First-principles data

compound & case & theory & remark & result \\
\hline
adsorbed Ti(NH$_3$)Cl$_4$ on N/Ti-terminated TiN(100) & - & rev-vdW-DF2 & - & q$_{Bader}$(ads) -0.88 e; ΔWF on adsorption, 1.07 nm² per adsorbate 0.10 eV; highest harmonic vibrational frequency of the adsorbate 3472 1/cm \\
reaction GeF$_3$Br(g) → GeF$_2$Br(g) + F(g) & - & PBE0-D3(BJ)//ωB97X-D3(BJ) & not checked against measurements & BDE(0 K) 4.98 eV \\
gas-phase reaction Al(C2H5)2(acac) → AlH(C2H5)(acac) + C2H4 & acac: acetylacetonate & rev-vdW-DF2//PBE0-D3(BJ) & the same calculation in ωB97M-V missed its lab check on main-group barriers & one-step enthalpy of activation, 298 K 199.8 kJ mol⁻¹ \\
(010)-oriented monoclinic HfO$_2$ between two (001)-oriented TiN electrodes with O added at an areal density of 7.5 nm⁻² & N atom (bonded to 5 Ti at 2.08 to 2.13 Å; 2.4 Å into the electrode from the electrode's outer plane) in a stack & PBEsol ΔSCF on r2SCAN geometries & atoms' shifts narrowly missed their lab check; one small model of the interface & N 1s core-electron binding energy (CEBE) from the Fermi level, with one-line calibration to experiment 396.84 eV; XPS binding-energy shift of N 1s referenced to the average line in the electrode's interior -0.45 eV; nitrogen 1s binding energy shift excluding final-state screening, measured from the average line inside the electrode -0.40 eV; total minus initial-state N 1s core-level shift, both referenced to the mean line inside the electrode -0.05 eV \\